Calculated properties

Compound; Symmetry; Case; Theory; Frequency below which heat is carried in 100 nm grains (50%) [cm-1]; Frequency below which heat is carried in 100 nm grains (90%) [cm-1]
Ag4Ni3Sb2O10; C2/m; temp. 600 K; r2SCAN+U; 95; 227
YbNbO4; C2/c; at 600 K; r2SCAN; 81; 408
LiAlAs2O7; C2; temp. 300 K; r2SCAN; 99; 299
Li4Ca3Si2N6; C2/m; temp. 300 K; r2SCAN; 130; 425
MgFeGeO4; Imma; at 600 K; r2SCAN+U; 113; 272
BaCoTeO6; C2; temp. 300 K; r2SCAN+U; 71; 233
Ba4GeP4; P-43n; at 600 K; r2SCAN+rVV10; 30; 52
ZnNiF4; Cmmm; temp. 300 K; r2SCAN+U; 111; 234
Cu2MnInS4; I-42m; temp. 300 K; r2SCAN; 52; 106
ordered Mg2Ge0.5Si0.5; P4/mmm; temp. 600 K; r2SCAN; 110; 228
Pd9Si2; Pnma; at 300 K; r2SCAN; 43; 124
Sr3GeO5; P4/ncc; temp. 600 K; r2SCAN; 61; 192